Computed values

crystal & space group & case & measured & method & result \\
\hline
Ag4Zn3 & I4/mmm, tetragonal & - & - & r2SCAN & energy of formation -0.03 eV per atom \\
CaGa2P2 & P63/mmc & - & density = 3.853 g/cm³ (hexagonal, single crystal, 200 K, X-ray density) & HSE06 & theoretical least direct gap 1.55 eV; theoretical band gap with spin-orbit coupling 0.80 eV; density 3.80 g/cm³; energy above competing phases -32 meV/atom \\
CdGeIn2N4 & I-42m, tetragonal & - & - & HSE06+D3 & theoretical band gap 1.30 eV \\
AlGe2Sb & I-42d & - & - & r2SCAN+rVV10 & net moment 0.00 μB per atom \\
Gd2H4S & R-3m, rhombohedral & temperature: 300, mass of: H, mass: 16.0 & - & Boltzmann equation in the hybrid HSE06, with H's mass set to 16 & mean width of the phonons, as a share of their frequency, at 300 K by the Boltzmann equation in HSE06, with one element's mass changed 1.77 %; share of the lattice thermal conductivity that is tunnelling between modes at 300 K by the Boltzmann equation in HSE06, with one element's mass changed 3.19 %; share of the heat-carrying phonons' scattering that is by four-phonon collisions at 300 K by the Boltzmann equation in HSE06, with one element's mass changed 5.0 %; free path beyond which half of the heat is carried at 300 K by the Boltzmann equation in HSE06, with one element's mass changed 22.1 nm \\
Ga4Ni3Rh & P4/mmm, tetragonal & (110) face, treated as non-magnetic & - & r2SCAN & work function 4.83 eV \\
K3ScNb2O8 & P-3m1 & - & - & HSE06 & theoretical band gap 5.58 eV \\
MgSiTe4Zn & I-4, tetragonal & - & - & DD-r2SCANH with spin-orbit coupling & theoretical band gap 2.05 eV \\
alpha-CNb2 & Pnma, orthorhombic & - & CNb2 (hcp, P63/mmc): resistivity = 65 μΩ cm (298 K) & PBEsol & resistivity at 300 K 39.9 μΩ cm \\
scheelite-type Mo2NaO8Y & I-4, tetragonal & - & - & r2SCAN+rVV10 & bulk modulus 90 GPa \\
Sc5In2O2 & Imma & - & - & r2SCAN & density 4.70 g/cm³; energy above competing phases 60 meV/atom; cohesive energy 5.09 eV/atom; states at Fermi level 0.56 per eV per atom \\
SrNi2F6 & P-31m & - & - & r2SCAN & density 4.26 g/cm³; energy above competing phases 15 meV/atom; cohesive energy 4.72 eV/atom \\
La6N5 & C2/m & - & - & Meep, on r2SCAN & contrast of the mask's dense lines 100 %; mask's difference in best focus between two pitches 9.7 nm \\
PbSb2Te4 & R-3m & - & - & HSE06 & theoretical band gap 0.42 eV \\
HgIn2O4 & Fd-3m, cubic & - & - & r2SCAN & lattice thermal conductivity in its best direction at 300 K by the Boltzmann equation in r2SCAN 4.29 W/(m K) \\
β-SnS & Cmcm & - & SnS (orthorhombic, Pnma): smallest direct gap = 1.3 eV (approximate) & HSE06 & theoretical least direct gap 1.11 eV \\